Within PBE0-D3(BJ)//ωB97X-D3(BJ), the gas-phase ion-pair formation e⁻ + ZnMe(hmds) → Zn(hmds)⁺ + CH3⁻ + e⁻ (hmds: bis(trimethylsilyl)amido) (remark: not checked against measurements) is found to have a thermodynamic energy threshold E_thr at 0 K of 10.49 eV.
an adatom of H on free-standing monolayer antimonene (buckled honeycomb) was studied in r²SCAN+rVV10, where its stable defect charge q (EF = midgap) equals 0.00 e.
a cluster of 6 molybdenum atoms on an octahedrally coordinated (1T) PtSe2 monolayer was studied in r²SCAN+rVV10 (remark: this method missed its lab check; reactions weren't searched for, so a lower one may exist), where its relative energy of the surface-bond-cleaving geometry versus the lowest-lying intact geometry equals -9.55 eV.
Si-terminated fluorite CoSi2(100) under a thin melt-quenched Al2O3 layer (layer of 49 atoms per nm², mean of 2 samples, 113 Å² surface cell) was studied in r²SCAN + Boltzmann transport (remark: this method missed its lab check on pure metals; a learned potential made the layer; the bare face reconstructs in this cell), where its 1 - p (0 for a specular surface) equals 0.675 and its surface-scattering contribution to the resistivity–thickness product per surface, thick-film limit equals 11.06 μΩ cm nm.
Within HSE06 on r²SCAN geometries, an H atom (neighbours Ga at 1.55 Å (which has 4 O); nearest O at 2.57 and 2.61 Å) at interstitial H (charge -1; as H on metal; nearest metals Ga at 1.5 Å, Zn at 2.7 Å, Ga at 2.8 Å, Ga at 3.0 Å and In at 3.0 Å) in amorphous InGaZnO4 with a low mass density of 5.24 g cm⁻³ (remark: such values missed their lab check, which had only other elements; a learned potential made the glass; usually not the lowest form at this charge) is found to have a C_Q(²H) of 0.076 MHz and a ηQ of 0.08.
A chromium substitutional in face-centered cubic Ag was studied in GGA-PBEsol (remark: this method missed its lab check), where its principal value of the isotropic elastic dipole tensor, P (positive = expansive) equals -0.8 eV.
Gold at the hafnium position in monoclinic HfO2 (net magnetization 1 μB (q = -2), 0 μB (q = -3)) was studied in HISS (remark: it has rearranged away from the named sites; the carrier changes its orbital on the way; one vibration describes it poorly; the host also self-traps holes; from an extrapolated curve; such barriers missed their lab check, and real ones can be far lower), where its classical hole capture barrier at charge -3 from the configuration coordinate diagram equals 0.35 eV.
Within RPBE, an isolated Co adatom on Mo(110) with 25% Si in the top layer (remark: the same calculation in r2SCAN+rVV10 missed its lab check on metal adatoms; functionals disagree on its spin; the added element's arrangement is assumed) is found to have an adsorption energy relative to the free atom (negative = bound) of -3.796 eV.
Cu solute at the (11-24)[1-100] STGB in hcp Ru (1.55 solutes per nm² of boundary) was studied in r²SCAN (remark: this method missed its lab check), where its segregation energy at the most stable site, relative to the most stable site in bulk Ru (negative = bound) equals -0.60 eV.
Aluminum at the carbon position in beta-SiC (each chemical potential set to the energy per atom of the pure element) was studied in HSE (remark: an unsure finite-size correction; not checked against measurements), where its charge-state +5 formation energy (EF at the VB maximum) equals 4.31 eV.
a single adsorbed rhodium atom on bare (0001)-oriented theta-TaN terminated by its tantalum plane was studied in r²SCAN+rVV10 (remark: this method missed its lab check on metal adatoms; the program warned about an electronic state; the slab's magnetism may be an artefact), where its adsorption energy relative to the free atom (negative = bound) equals -6.751 eV.
Within RPBE//r²SCAN+rVV10, the reaction 1/2 H2(g) → H(surface) on Si(110), with one H on each top Si atom, after adsorbing 1.6 H per nm² (1.25 nm² cell) (remark: r2SCAN+rVV10 missed its lab check on metals; a rebuilt layer, which a real surface needn't reach) is found to have an average reaction energy from zero to this coverage of 0.26 eV.
the reaction CH2CHCH2O* → CH2CHCH2* + O* on Co(0001) was studied in harmonic transition-state theory on r²SCAN+rVV10//rev-vdW-DF2 (remark: the same calculation in rev-vdW-DF2 missed its lab check on barriers), where its log10 of the rate constant of the forward reaction in s⁻¹ at 200 °C equals 7.4, its log10 of the rate constant of the forward reaction in s⁻¹ at 300 °C equals 8.5, its log10 of the rate constant of the forward reaction in s⁻¹ at 400 °C equals 9.2 and its log10 of the reverse rate constant in s⁻¹ at 300 °C, per site at unit coverages equals -0.2.
Mo replacing one S atom in an isolated Janus MoSSe monolayer of 2H type was studied in dielectric-dependent range-separated hybrid r²SCAN, where its stable defect charge q (EF = midgap) equals 0.00 e, its highest accessible stable charge state q equals 1 e and its q_min (stable charge states) equals -1 e.
Within GGA-PBEsol, monoclinic (P21/c) Hf0.5Zr0.5O2 with Ti on 6.25% of the cation sites (stress-free, one quasi-random Hf15Zr15Ti2O64 cell) (remark: not checked against measurements) is found to have an average high-frequency dielectric constant ε∞ of 5.26.
Within HSE06 on r²SCAN geometries, an O atom (bonded to 1 In, 2 Ga and 1 Zn; 2.93 Å from the defect) at an O vacancy (charge 0; the missing O was bonded to 1 In, 1 Ga and 1 Zn; nearest metals Ga at 1.4 Å, Zn at 1.6 Å, In at 2.4 Å, Ga at 3.1 Å and In at 3.4 Å) in non-crystalline In–Ga–Zn oxide with [In]:[Ga]:[Zn] = 1:3:2 (remark: such values missed their lab check; a learned potential made the glass) is found to have an electric quadrupole coupling constant C_Q of the O-17 nucleus of 3.23 MHz.
the gas-phase dissociation MgH(NEtMe) → MgH + NEtMe was studied in r²SCAN-D4//ωB97X-D3(BJ) (remark: not checked against measurements), where its dissociation energy at 0 K equals 2.71 eV.
the intermediate in the aqueous cleavage of the Si-C bond of SiF3-CH(SiH3)2 (a cluster model of SiC or SiCO) by water (3 further explicit waters, in pure water, associative path; at this point: adduct) was studied in ωB97M-V/SMD//B3LYP-D4, where its Si–C(leaving group) Wiberg bond index equals 0.69, its IAO charge on the central Si atom equals 1.87 e and its IAO-derived partial atomic charge on the C being displaced equals -1.28 e.
the gas-phase abstraction Ru(CH2CHCHCH2)(PhEt) + Cl → Ru(cyclo[C(CH2CH2)CHCHCHCHCH])(CH2CHCHCH2) + HCl (PhEt: ethylbenzene) was studied in ωB97X-D3(BJ), where its activation entropy at 298 K and 1 bar relative to the separated reactants on the doublet surface equals -128.6 J/(mol K) and its ZPE contribution to ΔH‡ relative to the separated reactants on the doublet surface equals -18.8 kJ mol⁻¹.
Zn on Al's site in InAl7N8 [Cm] (an ordered alloy, on the 4b site with 4 N neighbours at a mean 1.90 Å) was studied in HSE (remark: not checked against measurements), where its ZPL of the conduction-band-to-defect transition (initial charge state 0) equals 3.66 eV, its Franck–Condon shift for electron capture at charge 0 equals 0.46 eV, its ⟨ħω⟩ (e⁻ capture, initial q = 0) equals 73 meV, its lower bound on the electron–phonon coupling strength (Huang–Rhys S) for electron capture at defect charge 0 equals 6.3, its classical barrier height Eb for radiationless electron capture at defect charge 0 equals 5.59 eV and its photoluminescence peak energy for radiative recombination of a conduction-band electron with the defect in charge state 0 equals 3.20 eV.
the aqueous reaction H2O2 + Si(GeH3)3(OSiH3) → H2O + Si(GeH3)2(OGeH3)(OSiH3) (undissociated molecules at 1 mol/L in pure water, no explicit solvent) was studied in PBE0-D3(BJ)/SMD//B3LYP-D4 (remark: checked against only a few measurements), where its ΔG of reaction (25 °C) equals -424.1 kJ mol⁻¹.
An O atom (bonded to 2 In and 1 Zn; 3.72 Å from the defect) at an O vacancy holding one H (charge +1; as H on metal; the missing O was bonded to 1 In, 1 Ga and 1 Zn; nearest metals Ga at 1.7 Å, Zn at 2.1 Å, In at 2.1 Å, In at 3.6 Å and In at 3.8 Å) in non-crystalline In–Ga–Zn oxide with [In]:[Ga]:[Zn] = 2:1:1 was studied in r²SCAN (remark: such values missed their lab check; a learned potential made the glass), where its electric quadrupole coupling constant C_Q of the O-17 nucleus equals 4.95 MHz and its ηQ equals 0.31.
Within harmonic transition-state theory on r²SCAN+rVV10//rev-vdW-DF2, CH3CHCH* → CH3CCH* + H* on Rh(211) (remark: the same calculation in rev-vdW-DF2 missed its lab check on barriers; the slab's lower magnetic state isn't used) is found to have a log10 of the rate constant of the forward reaction in s⁻¹ at 200 °C of 11.4, a log10 of the rate constant of the forward reaction in s⁻¹ at 300 °C of 11.6, a log10 of the rate constant of the forward reaction in s⁻¹ at 400 °C of 11.8 and a log10 of the reverse rate constant in s⁻¹ at 300 °C, per site at unit coverages of 4.7.
the gas-phase reaction Ta(vinyl)Cl4 → TaCl4 + vinyl was studied in a collision-limit estimate on r²SCAN-D4//PBE0-D3(BJ) (remark: not checked against measurements), where its upper limit of log10 k∞ (k∞ in s⁻¹) at 200 °C equals -8.8, its upper limit of log10 k∞ (k∞ in s⁻¹) at 300 °C equals -4.0 and its upper limit of log10 k∞ (k∞ in s⁻¹) at 400 °C equals -0.7.
Within HSE, an O atom (bonded to 3 Al at 1.78 to 1.93 Å; 3.0 Å from the defect's centre; 5.3 Å into the amorphous Al2O3 from the interface at the Ga face (0001) of Al0.25Ga0.75N) at an O vacancy (charge +1; spin moment 1 μB; 4.8 Å into the amorphous Al2O3 from the interface at the Ga face (0001) of Al0.25Ga0.75N) in a stack of Al2O3-covered Al0.25Ga0.75N(0001) (remark: one small model of the interface; the glass has partly ordered; atoms move off their sites) is found to have a q_O (IAO, ground state) of -0.87 e.
the gas-phase dissociation HfCp2Br2⁺ → HfCpBr2⁺ + Cp was studied in ωB97M-V//ωB97X-D3(BJ) (remark: not checked against measurements), where its reaction energy for dissociation at 0 K equals 2.32 eV.
The reaction [C4H7O2]* + HfCl4 → Cl* + [C4H7O2]HfCl3 at a full inhibitor layer of butanoic acid (bound by nPrCOOH + NH2* → C4H7O2* + NH3; 4.3 per nm²), less one molecule per cell, on amorphous Si3N4 with 4.3 NH2 and 4.3 NH per nm² (1.16 nm² cell) was studied in r²SCAN+rVV10 (remark: not checked against measurements; its edge-sharing tetrahedra may be unusually reactive; one patch of a glass that a learned potential made; the slab has a lower form), where its E(adsorbed products) − E(separated reactants) equals -0.81 eV and its ΔE_rxn (separated reactants → separated products) equals 0.34 eV.
Within r²SCAN + SOC + Boltzmann transport with a constant mean free path, Nb7B6C3 [Cmmm] (structure optimized with r2SCAN, axes chosen so that b > c > a) (remark: not checked against measurements) is found to have a three-axis average of the transverse orbital MR at a field-mean free path product of 100 T nm of 5.4 %, a three-axis average of the transverse orbital MR at a field-mean free path product of 1000 T nm of 110 %, an orbital Δρ∥/ρ0 averaged over three axes at Bℓ = 100 T·nm of 2.5 % and an orbital Δρ∥/ρ0 averaged over three axes at Bℓ = 1000 T·nm of 29 %.
The etch step (*O)3Si(OH) + HF(g) + NH3(g) → (*O)3SiF + H2O(g) + NH3(g) (HF replacing OH, with NH3 as the proton's relay) on OH-covered amorphous SiO2 (4.1 nm⁻²) (four-coordinate silicon site, initial bond distances to oxygen 1.60, 1.63, 1.64 and 1.64 Å, 1.45 nm² cell) was studied in r²SCAN+rVV10 (remark: not checked against measurements; one patch of a glass that a learned potential made; one site of one small amorphous model; the surface is metastable, as it has a lower form), where its ΔEco-ads of the two molecules prior to reaction (negative means binding) equals -1.83 eV, its ΔE_rxn (separated reactants → separated products) equals -0.27 eV, its reaction energy to the adsorbed products, referenced to the separated reactants, excluding desorption equals -1.21 eV and its ΔE_des for both gaseous products equals 0.94 eV.
the isolated neutral Cu–I diatomic system (head-on approach along the lowest potential curve found, at the stated c.m. energy) was studied in scalar-relativistic CCSD(T) (remark: not checked against measurements), where its minimum internuclear distance at a collision energy of 1 eV equals 1.785 Å, its minimum internuclear distance at a collision energy of 3 eV equals 1.709 Å, its minimum internuclear distance at a collision energy of 10 eV equals 1.552 Å, its minimum internuclear distance at a collision energy of 30 eV equals 1.346 Å, its minimum internuclear distance at a collision energy of 100 eV equals 1.095 Å and its minimum internuclear distance at a collision energy of 300 eV equals 0.875 Å.
Within RPBE, H segregated to the Σ75 (3 -4 0)/(2 -11 10) asymmetric grain boundary (52.2°) in fcc Cu (energetically lowest configuration sampled, 2.09 solute atoms per square nanometre) (remark: not checked against measurements; the solute changed the boundary's structure; may depend on the cell's size) is found to have a mean solute segregation energy relative to the most stable bulk Cu site (negative for binding) of -0.30 eV.
the reaction 11/4 IrSi(s) + IrF6(g) → 5/4 Ir3Si(s) + 3/2 SiF4(g) was studied in r²SCAN+rVV10//rev-vdW-DF2 (remark: this method missed its lab check, putting depositions too far uphill), where its E_elec(products) − E_elec(reactants) equals -11.94 eV, its Gibbs free energy of reaction at 200 °C and 1 bar partial pressure of each gas equals -12.20 eV, its Gibbs free energy of reaction at 300 °C and 1 bar partial pressure of each gas equals -12.26 eV and its Gibbs free energy of reaction at 400 °C and 1 bar partial pressure of each gas equals -12.31 eV.